Task: estimate the r2SCAN meta-GGA result for an O atom (bonded to 1 In and 3 Zn; 2.64 Å from the defect) at an O vacancy (charge 0; the missing O was bonded to 1 In and 3 Zn; nearest metals Zn at 1.3 Å, Zn at 1.5 Å, Zn at 2.1 Å, In at 2.6 Å and In at 3.4 Å) in amorphous indium-zinc oxide (1:5 In:Zn) (remark: not checked against measurements; a learned potential made the glass; includes a lasting rearrangement of the glass; with the core hole its sign may differ).
Answer: initial-state O 1s binding-energy shift (relative to its element's mean in the defect-free film) 0.71 eV and initial-state O 1s binding-energy shift (relative to the same atom without the defect) 0.30 eV